compound  space group  case  method  computed electronic band gap [eV]  expt.
half-Heusler TiPtSn  -  -  DFT-LDA  0.79  -
w-BN  P63mc  +0.8% equibiaxial strain in (11-20)  DFT (PBEsol)  4.92  unstrained BN (hexagonal, P63/mmc): band gap = 5.97 eV (bulk)
strontium magnesium arsenide SrMg2As2  P-3m1  -  r2SCAN0  2.92  -
strontium silicide SrSi  Cmcm  -  revTPSS  0.00  -
Cd2SSe  P-4m2  -1.6% biaxial strain in the (001) plane  WC  0.60  -
AlBN2  Pm  [010], [100] shear strain component = +5.4%  HSE06@PBE  2.78  -
Li2SiN2  I4/mmm  fixed Li2CN2 cell  HSE06 hybrid DFT  1.52  -
ordered ZnS0.5Te0.5  P-4m2  -  HSE06@PBE  1.82  ZnS0.5Te0.5 (alloy): band gap = 2.36 eV